Calculated properties

RbSe3Cl (No. 160) by GGA-PBEsol -> formation energy -0.42 eV per atom
ordered SrTe0.25S0.75 (No. 221) by SCAN -> formation energy -2.26 eV per atom
greenockite (cadmium(II) sulfide) by LDA (remark: doubtful: it includes the strain energy of another functional's geometry) -> formation energy -0.69 eV per atom [experimental value: formation enthalpy = -162 kJ/mol (α (hexagonal), 298 K)]
HfNbCN (No. 109) by GGA-PBEsol -> formation energy -1.21 eV per atom